Calculated properties

reaction NiH<sub>2</sub>(g) → NiH(g) + H(g) by CCSD(T)//ωB97X-D3(BJ) (remark: not checked against measurements; a ground state's spin is unsure) -> BDE(0 K) 1.92 eV
cubic gold (Fm-3m), free-standing 1.86 nm thick (100) film, 9 monolayers by RPBE on rescaled r²SCAN geometries (remark: not checked against measurements) -> energy ΔE above the bulk crystalline phase (T = 0 K) 0.080 eV atom⁻¹, excess energy per unit nominal surface area at 0 K 0.65 J/m^2
tetragonal Lu<sub>2</sub>CoGa<sub>8</sub> (P4/mmm), r2SCAN-relaxed structure by r²SCAN+SOC + Boltzmann transport with a constant mean free path (remark: not checked against measurements) -> three-axis average of the transverse orbital MR at a field-mean free path product of 100 T nm 2.5 %, three-axis average of the transverse orbital MR at a field-mean free path product of 1000 T nm 53 %, three-axis-averaged longitudinal orbital magnetoresistance at Bλ = 100 T·nm 1.1 %, three-axis-averaged longitudinal orbital magnetoresistance at Bλ = 1000 T·nm 13 %
amorphous mixed oxide of indium, gallium and zinc in the atomic proportions 1:2:1, O atom (bonded to 1 In and 2 Ga at 1.81 to 2.13 Å), quenched sample no. 1, free of defects by DFT (r2SCAN) (remark: such values missed their lab check; a learned potential made the glass; the sign means little, as η is near 1) -> ¹⁷O C_Q 5.33 MHz, η<sub>Q</sub> 0.90